Computed values

Co3Ni2Rh (Fddd)
functional: r2SCAN
occupation n_3d per Co atom: 7.7
DOS-weighted average of E − EF over occupied Co 3d states: -2.93 eV
occupation n_3d per Ni atom: 8.8
DOS-weighted average of E − EF over occupied Ni 3d states: -2.24 eV
occupation n_4d per Rh atom: 8.4
DOS-weighted average of E − EF over occupied Rh 4d states: -3.29 eV

tetragonal CuTiZr₂ (P4/mmm)
functional: r2SCAN
remark: metallic, and in good metals electrons carry most of the heat
κel at room temperature from the Wiedemann–Franz relation: 17 W/(m·K)
B/G: 2.34
speed of sound (longitudinal): 5.20 km/s
shear wave velocity: 2.71 km/s
mean sound speed: 3.03 km/s
Debye temperature: 340 K
glass limit of κ_lat: 0.84 W/(m·K)

α-Al₁₁La₃
functional: r2SCAN
occupation n_5d per La atom: 2.5
DOS-weighted average of E − EF over occupied La 5d states: -2.40 eV
occupation n_4f per La atom: 0.2
DOS-weighted average of E − EF over occupied La 4f states: -1.58 eV
occupation n_3p per Al atom: 2.0
DOS-weighted average of E − EF over occupied Al 3p states: -3.30 eV

tetragonal InCsGe (P4/nmm)
functional: r2SCAN
density of states at the Fermi level: 0.18 per eV per atom